MgAl2SiAs4 (space group Pmc21) by DFT (r2SCAN) → formation energy per atom -0.52 eV atom⁻¹
PbTh2O2 (space group I4/mmm, No. 139) by DFT (r2SCAN) → volume per atom 21.1 Å^3/atom
MgCd2Sb2 (space group P4_2/nmc, No. 137) by r2SCAN+rVV10 → formation energy per atom -0.19 eV atom⁻¹
VO2 (space group C2/m, No. 12), (20-1) surface plane by DFT (r2SCAN) → work function Φ 5.50 eV; vs lab value: VO2 (P21/c): work function 4.81 eV